First-principles data

| Crystal | Space group | System | Functional | Remark | Result |
|---|---|---|---|---|---|
| FeNbF₆ | Fm3̄m, cubic | FM ordering | MS0 | - | density of electronic states g(E) within roughly 0.4 eV on either side of the Fermi level 0.588 states/eV per atom; near-EF spin polarization -100 %; largest on-site spin moment 3.728 μB |
| LuY₅Bi₆ | C2/m, monoclinic | - | DFT-r2SCAN | - | density of electronic states g(E) within roughly 0.4 eV on either side of the Fermi level 0.124 states/eV per atom |
| Sc₆NiPt₃Cu₆ | P6̄, hexagonal | under an applied pressure of 1.5 GPa | DFT-r2SCAN | - | density of electronic states g(E) within roughly 0.4 eV on either side of the Fermi level 0.646 states/eV per atom |
| Zr₂CrHf₂Mn | Cmcm, orthorhombic | - | DFT (LDA) | - | density of electronic states g(E) within roughly 0.4 eV on either side of the Fermi level 1.149 states/eV per atom |
| NiWSe₄ | P2/c, monoclinic | uniaxial strain ∥ [100]: +1.5% | DFT (LDA) | - | density of electronic states g(E) within roughly 0.4 eV on either side of the Fermi level 0.668 states/eV per atom |
| Zr₂CrMnCo₂ | Cmcm, orthorhombic | biaxially strained by +3% in the (100) plane | DFT-HSE06 | doubtful: it relaxed to a cell whose proportions differ from the given one's by over 8% | density of electronic states g(E) within roughly 0.4 eV on either side of the Fermi level 0.570 states/eV per atom; near-EF spin polarization -13.29 %; largest on-site spin moment 4.022 μB; strain energy per atom 11.76 meV/atom; average of the two in-plane principal stresses (tension taken as positive) 4.209 GPa |
| NbVN₂ | Pmm2, orthorhombic | - | vdW-DF | - | density of electronic states g(E) within roughly 0.4 eV on either side of the Fermi level 0.210 states/eV per atom; energy difference ΔE with respect to the Imm2 ordered configuration 17.80 meV/atom |
| Sc2GeTe | P3m1 | P3m1 order with 38% unlike pairs | DFT (LDA) | - | density of electronic states g(E) within roughly 0.4 eV on either side of the Fermi level 0.451 states/eV per atom |
| Ge₅Si₁₀C | P3m1, trigonal | biaxially strained by +2% in the (0001) plane, cell otherwise fixed | GFN1-xTB (tight binding) | - | density of electronic states g(E) within roughly 0.4 eV on either side of the Fermi level 0.165 states/eV per atom; strain energy per atom 11.28 meV/atom; average of the two in-plane principal stresses (tension taken as positive) 3.931 GPa |
| Au₂Co₂TeO₆ | C2/m, monoclinic | - | DFT-PBEsol | - | density of electronic states g(E) within roughly 0.4 eV on either side of the Fermi level 0.600 states/eV per atom; near-EF spin polarization -56.45 %; largest on-site spin moment 2.503 μB |
| In₆N₃P₂As | Pmm2, orthorhombic | - | DFT-HSE06 | - | density of electronic states g(E) within roughly 0.4 eV on either side of the Fermi level 0.126 states/eV per atom |
| TaNb₂WCo₈ | P3m1, trigonal | - | DFT-PBEsol | - | density of electronic states g(E) within roughly 0.4 eV on either side of the Fermi level 1.482 states/eV per atom; shear modulus (VRH average) 115.5 GPa; aggregate Young's modulus Y (VRH) 304.3 GPa; elastic stiffness c11 475.0 GPa; elastic stiffness c12 190.3 GPa; elastic stiffness c13 172.3 GPa |
| Ge₅Te₆ | R3̄m, rhombohedral | biaxially strained by -1% in the (0001) plane | TASK | - | density of electronic states g(E) within roughly 0.4 eV on either side of the Fermi level 0.400 states/eV per atom |
| Cr5Ge3C | P63/mcm | -3.6% uniaxial strain along [0001] | DFT-PBEsol | - | density of electronic states g(E) within roughly 0.4 eV on either side of the Fermi level 1.056 states/eV per atom; near-EF spin polarization -1.41 %; largest on-site spin moment 0.189 μB; strain energy per atom 12.02 meV/atom; σ_uniaxial (tensile > 0) -7.804 GPa |
| W2Mo2CrN5 | P3m1 | at 10 GPa | MGGAC | - | density of electronic states g(E) within roughly 0.4 eV on either side of the Fermi level 0.659 states/eV per atom |
| Co₆Zn₃Al₂Ga | Cmmm, orthorhombic | lattice parameters set to Ir₆Zn₃Al₂Ga values | HSE12 | - | density of electronic states g(E) within roughly 0.4 eV on either side of the Fermi level 0.287 states/eV per atom |
| La₄GePTe₂ | Imma, orthorhombic | Imma site ordering, fraction of unlike pairs = 46% | DFT-r2SCAN | - | density of electronic states g(E) within roughly 0.4 eV on either side of the Fermi level 0.329 states/eV per atom; energy difference ΔE with respect to the P2/m ordered configuration 2.292 meV/atom |
| Ta₂Sn₃S₁₀ | P3̄m1, trigonal | lattice parameters set to Ta₂Sn₃Se₁₀ values | r2SCAN+D3(BJ) | - | density of electronic states g(E) within roughly 0.4 eV on either side of the Fermi level 0.319 states/eV per atom |
| Nb3Pd4Si4 | Immm | - | r2SCAN+rVV10 | - | density of electronic states g(E) within roughly 0.4 eV on either side of the Fermi level 0.536 states/eV per atom |
| TiVWCo₉ | R3m, rhombohedral | - | mBEEF | - | density of electronic states g(E) within roughly 0.4 eV on either side of the Fermi level 0.797 states/eV per atom |
| NbMo₃Se₆Te₂ | P3m1, trigonal | - | DFT (LDA) | - | density of electronic states g(E) within roughly 0.4 eV on either side of the Fermi level 0.291 states/eV per atom |
| FeNi₂B | Pnma, orthorhombic | - | DFT (LDA) | - | density of electronic states g(E) within roughly 0.4 eV on either side of the Fermi level 0.814 states/eV per atom; near-EF spin polarization -48.00 %; largest on-site spin moment 2.216 μB |
| MgIn7La4Pt2Li2 | P1 | -1.5% biaxial strain in the (001) plane | BEEF-vdW | - | density of electronic states g(E) within roughly 0.4 eV on either side of the Fermi level 0.642 states/eV per atom |
| CoNi7Si2Ge2 | Pm | -2% biaxial strain in the (010) plane | DFT-r2SCAN | - | density of electronic states g(E) within roughly 0.4 eV on either side of the Fermi level 0.458 states/eV per atom; strain energy per atom 7.604 meV/atom; average of the two in-plane principal stresses (tension taken as positive) -5.723 GPa |